Relaxed structures from a DFT study of these cases:
- MoO2Cl2 adsorbed on a full inhibitor layer of butanal (bound by butanal → C4H7O* + ½ H2; 5.4 per nm²) on bare Pt(111)
- MoO2Cl2 adsorbed on a full inhibitor layer of butanal (bound by butanal → C4H7O* + ½ H2; 5.4 per nm²), less one molecule per cell, on bare Pt(111)
- the reaction [C4H7O]* + MoO2Cl2 → Cl* + [C4H7O]MoO2Cl* at a full inhibitor layer of butanal (bound by butanal → C4H7O* + ½ H2; 5.4 per nm²), less one molecule per cell, on bare Pt(111)

They can include metastable forms and reference structures, such as a clean host or a free molecule. Learned potentials proposed many of the starting structures, and made any amorphous part.

A slab (C32Cl2H56MoO10Pt100), relaxed in r2SCAN+rVV10 with the first 50 atoms held:
201
Lattice="13.878 0 0 -6.939 12.0187 0 0 0 30" pbc="T T F"
Pt 0 1.602 6
Pt 2.776 1.602 6
Pt 5.551 1.602 6
Pt 8.327 1.602 6
Pt 11.102 1.602 6
Pt -1.388 4.006 6
Pt 1.388 4.006 6
Pt 4.163 4.006 6
Pt 6.939 4.006 6
Pt 9.715 4.006 6
Pt -2.776 6.41 6
Pt 0 6.41 6
Pt 2.776 6.41 6
Pt 5.551 6.41 6
Pt 8.327 6.41 6
Pt -4.163 8.814 6
Pt -1.388 8.814 6
Pt 1.388 8.814 6
Pt 4.163 8.814 6
Pt 6.939 8.814 6
Pt -5.551 11.217 6
Pt -2.776 11.217 6
Pt 0 11.217 6
Pt 2.776 11.217 6
Pt 5.551 11.217 6
Pt 1.388 0.801 8.266
Pt 4.163 0.801 8.266
Pt 6.939 0.801 8.266
Pt 9.715 0.801 8.266
Pt 12.49 0.801 8.266
Pt 0 3.205 8.266
Pt 2.776 3.205 8.266
Pt 5.551 3.205 8.266
Pt 8.327 3.205 8.266
Pt 11.102 3.205 8.266
Pt -1.388 5.609 8.266
Pt 1.388 5.609 8.266
Pt 4.163 5.609 8.266
Pt 6.939 5.609 8.266
Pt 9.715 5.609 8.266
Pt -2.776 8.012 8.266
Pt 0 8.012 8.266
Pt 2.776 8.012 8.266
Pt 5.551 8.012 8.266
Pt 8.327 8.012 8.266
Pt -4.163 10.416 8.266
Pt -1.388 10.416 8.266
Pt 1.388 10.416 8.266
Pt 4.163 10.416 8.266
Pt 6.939 10.416 8.266
Pt 11.148 0 10.508
Pt 1.404 2.415 10.525
Pt 4.241 2.381 10.514
Pt 6.984 2.383 10.505
Pt 12.493 2.383 10.49
Pt 0.02 4.8 10.51
Pt 2.782 4.791 10.539
Pt 5.591 4.813 10.505
Pt 8.387 4.779 10.52
Pt 11.086 4.801 10.533
Pt -1.376 7.222 10.526
Pt 1.418 7.21 10.503
Pt 4.199 7.172 10.533
Pt 6.954 7.192 10.514
Pt 2.794 9.59 10.502
Pt 5.594 9.611 10.458
Pt -4.127 12.009 10.503
Pt 1.398 12 10.542
Pt 9.747 2.365 10.622
Pt -4.125 7.239 10.572
Pt -5.485 9.627 10.576
Pt -2.738 9.612 10.584
Pt 0.044 9.583 10.573
Pt -6.858 12.006 10.551
Pt -1.355 11.994 10.573
Pt 2.867 1.661 12.718
Pt -1.36 3.998 12.711
Pt 6.985 4.033 12.737
Pt 0.045 6.399 12.738
Pt 4.286 8.814 12.723
Pt 6.983 8.808 12.75
Pt 2.888 11.179 12.744
Pt 0.062 1.633 12.786
Pt 8.458 1.612 12.845
Pt 4.232 3.995 12.754
Pt 2.813 6.348 12.807
Pt -2.725 6.375 12.847
Pt 8.332 6.388 12.75
Pt 0.129 11.115 12.84
Pt -2.7 11.233 12.81
Pt 5.645 11.158 12.769
Pt 5.669 1.617 12.942
Pt -1.359 8.784 12.94
Pt 11.193 1.536 12.961
Pt 1.443 3.999 12.995
Pt 5.578 6.39 13.013
Pt 1.545 8.741 12.964
Pt -4.177 8.756 13.015
Pt -5.464 11.27 13.007
Pt 9.728 4.004 13.081
C 6.423 1.581 14.748
C 11.942 1.311 14.758
C 2.268 8.351 14.783
C -4.668 11.632 14.765
O 7.661 1.583 14.855
O -0.769 1.686 14.918
O -3.429 11.544 14.85
C 1.494 3.771 14.97
C 5.423 6.521 14.992
O 2.546 7.188 15.046
C -4.165 8.735 14.953
O -0.116 10.752 14.979
C 9.687 3.927 15.081
Cl -2.4 6.189 15.138
H -0.528 4.332 15.224
H 8.236 5.485 15.176
H 5.417 4.399 15.299
H 7.649 9.033 15.331
H 2.157 10.406 15.337
Mo -1.084 9.345 15.408
O 2.332 3.072 15.479
H 3.9 5.22 15.53
O 5.614 7.577 15.534
H 8.204 7.423 15.562
O -3.142 8.976 15.61
H 3.7 9.579 15.556
H 0.843 0.795 15.739
O 10.497 3.274 15.678
C 0.421 4.488 15.747
H 0.617 5.565 15.657
C 2.613 9.492 15.717
H 4.459 11.573 15.687
H 10.161 0.791 15.826
H 4.667 2.104 15.79
C 8.578 4.664 15.814
C 4.971 5.288 15.755
C 8.479 8.462 15.766
C 11.237 0.622 15.896
H 7.748 3.947 15.855
O -0.06 8.103 15.893
H 5.195 0.459 15.951
C 5.559 1.493 15.962
C -5.446 11.976 15.999
H -6.135 11.141 16.184
H 2.87 1.222 17.03
H 8.339 1.37 17.124
H 9.925 5.681 17.13
C 2.355 0.278 17.218
H 12.902 0.822 17.22
H 0.165 2.958 17.215
C 0.316 4.041 17.2
C 8.973 5.152 17.211
C 2.331 9.32 17.211
C 11.825 0.993 17.256
C 6.214 1.784 17.313
C 5.196 5.359 17.265
C 8.65 8.722 17.26
H -3.81 11.538 17.337
H 11.685 2.064 17.416
H 6.423 2.854 17.392
H -1.786 4.498 17.438
H 1.271 9.129 17.371
H -4.752 9.693 17.405
H 0.404 11.95 17.38
H 6.211 5.027 17.5
H 8.233 5.902 17.507
H 2.938 7.267 17.511
C 7.466 0.981 17.647
H 4.089 3.517 17.646
H 5.13 6.399 17.583
H 6.62 9.407 17.602
Cl -1.591 10.166 17.593
H 1.261 4.228 17.714
H -4.523 7.996 17.674
H 4.235 8.437 17.745
H 2.531 10.297 17.658
C -0.832 4.743 17.911
H 3.185 4.992 17.942
H -0.714 5.829 17.873
H 6.848 7.698 17.917
C 3.169 8.259 17.901
H 9.765 3.299 18.023
C 4.171 4.534 18.031
C 7.326 8.674 18.006
H 5.442 1.573 18.06
C 9.06 4.086 18.293
H 4.483 11.15 18.298
C 11.228 0.201 18.407
H 10.147 0.343 18.477
C 1.531 0.385 18.494
H 0.833 1.224 18.456
H 8.091 3.619 18.478
H 7.667 1.034 18.72
H -5.988 11.494 18.672
H -0.884 4.442 18.96
H 2.974 8.254 18.976
H 4.423 4.478 19.092
H 7.469 8.89 19.067
H 9.397 4.531 19.232
H 2.181 0.538 19.357
H 11.666 0.519 19.356
